Computed values

When the sodium lithium uranium selenide NaLi2USe4 in I4/mmm, No. 139 is calculated with r2SCAN, the total magnetic moment per atom is 0.00 Bohr magnetons per atom.
We ran r2SCAN on MnRhPtGa in I-4m2 and found that its minimum manganese–platinum bond distance d_min is 2.66 Å, its minimum manganese–rhodium bond distance d_min is 2.66 Å and its minimum rhodium–gallium bond distance d_min is 2.66 Å.
We ran HSE06 on K2[B(OH)3](C2O4) in Pnma, No. 62 and found that its calculated bandgap is 5.31 eV.
We ran r²SCAN+U on the potassium iron oxide K3FeO4 in Pnma, No. 62 and found that its mean Fe spin moment together with the spin it induces in its surroundings is 3 Bohr magnetons.